First-principles data

Crystal	Symmetry	Case	Method	Remark	Result	expt.
Na2RuCl6	R-3	-	OFR2	-	largest spin moment on one atom 1.426 μB	-
Cd$_3$SnS$_2$Se$_2$	Cmmm	-	DFT (r2SCAN)	-	volume 22.7 Å³/atom	-
lead zinc sulfide PbZn$_3$S$_4$	I$\bar{4}$2m	-	DFT (r2SCAN)	-	density 4.839 g/cm³; mean distance to the nearest neighbour 2.407 Å; lattice constant a 5.750 Å; lattice constant c 11.03 Å; mean distance from Zn to its 4 nearest neighbours 2.365 Å	-
HfSiO4	I41/amd	+4.5% shear strain between [110] and [001]	DFT (r2SCAN)	-	energy relative to the unstrained cell 8.034 meV/atom; shear stress 5.363 GPa	-
lead sulfide Pb$_2$S$_3$	R$\bar{3}$m	-	DFT (LDA)	-	volume 23.0 Å³/atom	-
lead aluminum tantalum oxide Pb$_2$AlTaO$_6$	Fm$\bar{3}$m	-	DFT (r2SCAN)	-	hole mass (harmonic mean over directions) 0.464 m_e	-
intermetallic Co$_2$Fe	C2/c	-	DFT-PBEsol	-	density 8.995 g/cm³; mean distance to the nearest neighbour 2.441 Å; lattice constant a 7.325 Å; lattice constant b 4.307 Å; lattice constant c 4.762 Å; β of the conventional cell 121.4 °	-
GaBP$_2$	P$\bar{4}$m2	+0.5% strain applied along the [001] axis	MN12-SX	-	theoretical band gap 1.04 eV	-
ordered TcAs$_{1.5}$P$_{2.5}$	P1	-	DFT (r2SCAN)	without LO-TO splitting	highest zone-center phonon 468 cm-1	-
intermetallic BaAl$_5$	P6/mmm	-	hybrid DFT (HSE06)	-	formation energy -0.15 eV/atom	-
intermetallic TaMo$_7$	I4/mmm	-	DFT (r2SCAN)	-	lattice constant a 4.475 Å; lattice constant c 12.70 Å; density 11.13 g/cm³; mean distance to the nearest neighbour 2.734 Å	-
sodium aluminum selenide NaAlSe$_2$	C2/c	biaxial ε$_∥$ = -0.8%, (001) plane	DFT (r2SCAN)	without LO-TO splitting	highest zone-center phonon 423 cm-1	-
indium gold antimonide In$_2$Au$_3$Sb$_5$	R3m	-	PET-MAD-S 1.6 (machine-learned potential)	-	volume 31.2 Å³/atom	-
zirconium ruthenium silicide ZrRu$_2$Si	Fm$\bar{3}$m	-3% strain along [001], no Poisson relaxation	DFT (r2SCAN)	-	mean distance to the nearest neighbour 2.650 Å; shortest distance from Ru to its first shell of neighbours 2.650 Å; longest distance from Ru to its first shell of neighbours 2.650 Å	-
Cs$_2$SeF$_2$Cl$_4$	I4/mmm	+2.25% strain applied along the [110] axis	DFT (LDA)	-	theoretical smallest direct gap 2.579 eV	-
intermetallic LiMg	P$\bar{6}$m2	-	OFR2	-	volume 20.9 Å³/atom	-
intermetallic Mg$_4$ZnCd$_3$Ga$_4$	P$\bar{4}$3m	-	MS-PBEl	-	density of states within about 0.4 eV of the Fermi level 0.345 states/eV per atom	-
intermetallic AlZr$_3$	P$\bar{6}$m2	-	MS-PBEl	-	density of states within about 0.2 eV of the Fermi level 1.072 states/eV per atom; mean Fermi velocity 2.936 10⁵ m/s	-
intermetallic FeIr$_7$	Fm$\bar{3}$m	-	DFT-PBEsol	not the ground state	bulk modulus 338 GPa	-
Cu$_2$CdGeS$_2$Se$_2$	Fmm2	-	PBEsol+D3	doubtful: it includes the strain energy of another functional's geometry	formation energy -0.40 eV/atom	-
CaAgSbO$_4$	I$\bar{4}$	-	DFT-PBEsol	doubtful	static dielectric constant 9.6	-
intermetallic Ti$_2$PtAl$_3$	P3m1	-	vdW-DF-cx	-	density of states within about 0.2 eV of the Fermi level 0.621 states/eV per atom	-
Al$_3$PAs$_2$	P3m1	-	RS-DDH	-	theoretical smallest direct gap 2.930 eV	-
intermetallic Ti$_3$Ag$_4$	I4/mmm	-	PBEsol+SOC	-	density of states within about 0.2 eV of the Fermi level 0.574 states/eV per atom; largest spin moment on one atom 0.501 μB; largest orbital moment on one atom, in size 0.010 μB	-
nickel gallium silicide Ni$_2$GaSi	P6$_3$/mmc	-	MACE-MPA-0 (machine-learned potential)	without LO-TO splitting	highest zone-center phonon 356 cm-1	-
intermetallic ZrAl$_2$Ga	P4/mmm	-	DFT-PBEsol	-	elastic constant C13 70.69 GPa; elastic constant C33 155.0 GPa; elastic constant C44 64.43 GPa; Drude plasma energy (mean over directions) 6.889 eV; Drude plasma energy (in the basal plane) 6.745 eV; Drude plasma energy (along c) 7.168 eV	-
MgPd3Ag2	P-3m1	-	DFT (r2SCAN)	-	volume 15.9 Å³/atom	-
AuRhIn2	P4/mmm	-	DFT (r2SCAN)	-	volume 18.0 Å³/atom	-
LaYCo$_2$Ge$_2$Si$_4$	Amm2	-	hybrid DFT (HSE06)	-	density of states within about 0.2 eV of the Fermi level 0.246 states/eV per atom	-
MgGeP$_2$	P$\bar{4}$m2	-1.5% strain applied along the [100] axis	HSE03	-	theoretical band gap 0.74 eV	unstrained MgGeP2 (sphalerite, F-43m): band gap 2.0 eV
HgCd$_3$SeTe$_3$	R3m	-	hybrid DFT (HSE06)	-	electron effective mass 0.06 m_e	-
intermetallic Ta$_3$Co$_2$In$_3$	P$\bar{6}$2m	-	MACE-MPA-0 (machine-learned potential)	-	elastic constant C44 71.87 GPa; Poisson's ratio (Hill average) 0.332; longitudinal speed of sound in a polycrystal 4.438 km/s; transverse speed of sound in a polycrystal 2.227 km/s; elastic Debye temperature 288.9 K	-